DFT-r2SCAN predicts that orthorhombic Cu2BaS3 (#71) has an absorptive part of the interband relative permittivity at 0.5 eV of 21, an absorptive part of the interband relative permittivity at 0.75 eV of 10, an absorptive part of the interband relative permittivity at 1 eV of 7.3, an absorptive part of the interband relative permittivity at 1.25 eV of 4.3, an absorptive part of the interband relative permittivity at 1.5 eV of 3.7 and an absorptive part of the interband relative permittivity at 2 eV of 3.2.
DFT-r2SCAN predicts that Sc6Ir5Ga (Immm) has an absorptive part of the interband relative permittivity at 3 eV of 7.6 and an absorptive part of the interband relative permittivity at 5 eV of 17.